Calculations on Hf2 N1 Pt1 [Cmcm] with r2SCAN meta-GGA yield a mean ε2 over 800–2500 nm (interband only, no Drude term) of 31.
Calculations on Fe4 Ga1 Ir2 Si1 [P4̄m2] with r2SCAN meta-GGA yield a mean ε2 over 800–2500 nm (interband only, no Drude term) of 20.
With r2SCAN meta-GGA, we obtain for Ag3 Au4 Cu2 [C2/m] a mean ε2 over 800–2500 nm (interband only, no Drude term) of 16.
With r2SCAN meta-GGA, we obtain for Fe3 Ti2 V1 [P4/mmm] a mean ε2 over 800–2500 nm (interband only, no Drude term) of 30.
With r2SCAN meta-GGA, we obtain for YNiPb [Pnma] a mean ε2 over 800–2500 nm (interband only, no Drude term) of 21.
Calculations on Ca1 Ga1 Ir2 Ti1 [I4̄m2] with r2SCAN meta-GGA yield a mean ε2 over 800–2500 nm (interband only, no Drude term) of 28.
With r2SCAN meta-GGA, we obtain for Pt6 Ti1 Zr1 [P6₃/mmc] a mean ε2 over 800–2500 nm (interband only, no Drude term) of 32.
With r2SCAN meta-GGA, we obtain for Hf1 Ni6 Ta1 [P6̄m2] a mean ε2 over 800–2500 nm (interband only, no Drude term) of 29.
Calculations on NiRh4Ir5 [P4/mmm] with r2SCAN meta-GGA yield a mean ε2 over 800–2500 nm (interband only, no Drude term) of 69.
Calculations on Ba1 Pd1 Si3 Sr1 [Fmmm] with r2SCAN meta-GGA yield a mean ε2 over 800–2500 nm (interband only, no Drude term) of 19.
Calculations on Sc6FeSb2 [P-62m] with r2SCAN meta-GGA yield a mean ε2 over 800–2500 nm (interband only, no Drude term) of 29.
Calculations on La2 Rh3 Si1 [R3̄m] with r2SCAN meta-GGA yield a mean ε2 over 800–2500 nm (interband only, no Drude term) of 33.
With r2SCAN meta-GGA, we obtain for Zr2CrNi9 [P4/mmm] a mean ε2 over 800–2500 nm (interband only, no Drude term) of 32.
With r2SCAN meta-GGA, we obtain for Ru1 Si2 Ti1 Y1 [I4̄m2] a mean ε2 over 800–2500 nm (interband only, no Drude term) of 28.
With r2SCAN meta-GGA, we obtain for Ga3 Zn1 Zr4 [Pmm2] a mean ε2 over 800–2500 nm (interband only, no Drude term) of 26.
With r2SCAN meta-GGA, we obtain for Ni2 Pt1 Zr1 [Cmcm] a mean ε2 over 800–2500 nm (interband only, no Drude term) of 32.
Calculations on Au2 Ba1 Bi4 [P4₂/mnm] with r2SCAN+rVV10 yield a mean ε2 over 800–2500 nm (interband only, no Drude term) of 31.
Calculations on Ge4 La3 Pd7 [C2/m] with r2SCAN meta-GGA yield a mean ε2 over 800–2500 nm (interband only, no Drude term) of 35.
Calculations on Zr8Te2S [C2/m] with r2SCAN meta-GGA yield a mean ε2 over 800–2500 nm (interband only, no Drude term) of 40.
With r2SCAN meta-GGA, we obtain for CaAu6Al3 [P1] a mean ε2 over 800–2500 nm (interband only, no Drude term) of 65.
With r2SCAN meta-GGA, we obtain for Al4 Ba2 Si1 Zn3 [P4̄m2] a mean ε2 over 800–2500 nm (interband only, no Drude term) of 35.
With r2SCAN meta-GGA, we obtain for C2 Pa2 Rh1 [I4/mmm] a mean ε2 over 800–2500 nm (interband only, no Drude term) of 18.
With r2SCAN meta-GGA, we obtain for Al1 C2 Zr4 [Cmcm] a mean ε2 over 800–2500 nm (interband only, no Drude term) of 24.
Calculations on Ca1 P2 Pt1 [P2/m] with r2SCAN meta-GGA yield a mean ε2 over 800–2500 nm (interband only, no Drude term) of 5.6.
With r2SCAN meta-GGA, we obtain for HfTiB4 [Immm] a mean ε2 over 800–2500 nm (interband only, no Drude term) of 33.
Calculations on B6 Nb1 Zr2 [P6/mmm] with r2SCAN meta-GGA yield a mean ε2 over 800–2500 nm (interband only, no Drude term) of 25.
With r2SCAN meta-GGA, we obtain for C3 Nb2 Ta2 [C2/m] a mean ε2 over 800–2500 nm (interband only, no Drude term) of 30.
Calculations on Ag3 Bi1 Mg4 [R3̄m] with r2SCAN meta-GGA yield a mean ε2 over 800–2500 nm (interband only, no Drude term) of 39.
Calculations on Fe1 N1 Ni2 Zn1 [P4/mmm] with r2SCAN meta-GGA yield a mean ε2 over 800–2500 nm (interband only, no Drude term) of 23.
With r2SCAN meta-GGA, we obtain for Rh4 Sn6 Y1 [I4̄2m] a mean ε2 over 800–2500 nm (interband only, no Drude term) of 19.
With r2SCAN meta-GGA, we obtain for Al1 Mn2 Mo1 [P4/mmm] a mean ε2 over 800–2500 nm (interband only, no Drude term) of 25.
With r2SCAN meta-GGA, we obtain for Bi3 Rh6 Si1 Sr1 [P6̄m2] a mean ε2 over 800–2500 nm (interband only, no Drude term) of 35.